Simulation summary

Crystal  Case  Theory  Remark  Mo-O distance in the transition state (breaking bond) [Å]  Magnitude of the transition state's imaginary frequency (rigid slab) [cm-1]  Net Bader charge on the adsorbate in the transition state [e]  Zero-point correction to the forward barrier [eV]
MoOCl4* → MoCl4* + O* on Mo(110) precovered with 10.7 O/nm²  slab cell with a surface area of 1.12 nm²  rev-vdW-DF2  the layer has a lower arrangement that the search missed; the barrier may be far too high, as the path may not begin at the reactant's lowest pose; the layer rearranges into a higher form than its reference, and a lower one may exist  2.43  31  -1.42  -0.01
the reaction Mo(H2O)(NH2)* → Mo(NH2)* + H2O* on Mo/N-terminated β-Mo2N(001)  -  rev-vdW-DF2  the saddle is mainly another motion than the bond's breaking  2.56  123  -0.08  -0.04